Simulation summary

| formula | symmetry | case | method | remark | ΔE<sub>sub</sub> [eV] |
|---|---|---|---|---|---|
| Pt<sub>2</sub>Mo | Cmcm, No. 63 | substitutional W on the Mo site, 1 out of 12 | HSE06 | doubtful: it includes the strain energy of another functional's geometry | 0.0 |
| zirconium triselenide | P2<sub>1</sub>/m, No. 11 | substitutional Ge on the Se site (site 2 of 3), 1 out of 24 | PET-OMat-S (machine-learned potential) | doubtful: it includes the strain energy of another functional's geometry | 1.1 |
| KYIn2Cl6 | R3 | Cd substituting for In (site 2 of 2), 1 in 6 | BEEF-vdW | doubtful: it includes the strain energy of another functional's geometry | 1.2 |
| A15 V<sub>3</sub>Ge | Pm-3n, No. 223 | substitutional Rh on the vanadium site, 1 out of 24 | HSE06 | - | -1.4 |
| AuPd<sub>3</sub>La<sub>2</sub>As<sub>4</sub> | C222, No. 21 | substitutional Y on the La site, 1 out of 6 | HSE06 | - | 0.9 |
| titanium trisulfide | P2<sub>1</sub>/m, No. 11 | substitutional Bi on the S site (site 2 of 3), 1 out of 24 | SCAN+rVV10 | doubtful: the cell isn't fully relaxed | 2.0 |
| InSnSb | P3m1 | Pb substituting for In, 1 in 9 | r2SCAN | doubtful | 0.3 |
| Cu<sub>2</sub>K<sub>2</sub>GeS<sub>4</sub> | P2/c, No. 13 | substitutional Cs on the K site (site 2 of 2), 1 out of 8 | vdW-DF2 | doubtful: it includes the strain energy of another functional's geometry | 0.1 |
| Ni<sub>2</sub>MoSi<sub>3</sub> | R3m, No. 160 | substitutional W on the Mo site, 1 out of 4 | PET-OMat-S (machine-learned potential) | - | 0.4 |
| zinc silicate phase II | - | substitutional Ca on the Zn site, 1 out of 8 | r2SCAN+rVV10 | - | -3.2 |
| RuV<sub>11</sub> | C2/m, No. 12 | substitutional Mn on the vanadium site (site 1 of 5), 1 out of 22 | HSE06 | - | 0.9 |
| NbZrSe<sub>2</sub>Te<sub>2</sub> | P2/m, No. 10 | substitutional Cl on the Te site, 1 out of 8 | rVV10 | - | -1.7 |
| Cr<sub>2</sub>WTiN<sub>2</sub> | P4mm, No. 99 | substitutional C on the N site (next to 1 Cr, 1 Ti and 4 W), 1 out of 8 | r2SCAN | - | 0.7 |
| Ga<sub>2</sub>CuPtSr | Cmme, No. 67 | substitutional Ge on the Ga site (5-fold site), 1 out of 12 | r2SCAN | - | -0.1 |
| Pd<sub>2</sub>Sc<sub>3</sub> | R-3, No. 148 | substitutional Lu on the Sc site (10-fold site), 1 out of 18 | PET-OMat-S (machine-learned potential) | - | -0.1 |
| Ni<sub>2</sub>PdCo | P-6m2, No. 187 | substitutional Fe on the Pd site, 1 out of 9 | r2SCAN | - | -0.6 |
| Sn<sub>2</sub>PtTi<sub>6</sub> | P-62m, No. 189 | substitutional Pb on the Sn site, 1 out of 6 | rMS-RPBEl | - | 0.9 |
| PtTiTe<sub>4</sub> | P-3m1, No. 164 | substitutional Bi on the Pt site, 1 out of 4 | r2SCAN | doubtful: it includes the strain energy of another functional's geometry | 2.0 |
| cesium sodium bismuth chloride | Fm-3m, No. 225 | substitutional I on the Cl site, 1 out of 18 | LDA | - | 0.9 |
| TiTa6W | Pm-3 | Mn substituting for Ti, 1 in 4 | PBEsol | - | 0.0 |
| Al<sub>2</sub>Ga<sub>6</sub>N<sub>3</sub>As<sub>5</sub> | P1, No. 1 | substitutional P on the N site (site 2 of 3), 1 out of 6 | HSE06 | doubtful: it includes the strain energy of another functional's geometry | -0.1 |
| 4H-SiC | P63mc | Na substituting for Si (site 2 of 2), 1 in 16 | PET-OMat-S+D3(BJ) (machine-learned potential) | - | 6.6 |
| GaCo<sub>2</sub>Fe | Fm-3m, No. 225 | substitutional Pt on the Ga site, 1 out of 8 | PBEsol | - | 1.2 |
| Al<sub>2</sub>In<sub>5</sub>Sb<sub>7</sub> | Cm, No. 8 | substitutional Cd on the In site (site 1 of 5), 1 out of 15 | r2SCAN+D3(BJ) | - | 0.6 |
| rocksalt indium nitride | Fm-3m, No. 225 | substitutional Hg on the In site, 1 out of 16 | PBEsol | - | 2.9 |
| Co<sub>6</sub>LiGe<sub>6</sub> | P-31m, No. 162 | substitutional Al on the Ge site (site 3 of 3), 1 out of 18 | r2SCAN | - | -0.1 |
| YPd3S4 | Pm-3n | P substituting for S, 1 in 16 | PBEsol | - | 0.7 |
| 2H-niobium disulfide | - | substitutional Pd on the Nb site, 1 out of 8 | SCAN+rVV10 | doubtful: it includes the strain energy of another functional's geometry | 3.1 |
| K2NiF4-type dicalcium silicate | I4/mmm, No. 139 | substitutional Ti on the Ca site, 1 out of 10 | r2SCAN | doubtful: the run may have ended in a false, metastable or unconverged electronic or spin state | 3.5 |
| B8 aluminum arsenide | - | substitutional Bi on the Al site, 1 out of 18 | revTPSS | doubtful: it includes the strain energy of another functional's geometry | 1.7 |
| hexagonal WSi2 | P6222 | Bi substituting for Si, 1 in 18 | LDA | doubtful: it includes the strain energy of another functional's geometry | 4.9 |
| Si<sub>2</sub>GeSn | P2/m, No. 10 | substitutional Al on the Si site (next to 1 Ge and 3 Si), 1 out of 16 | HSE06 | - | -0.2 |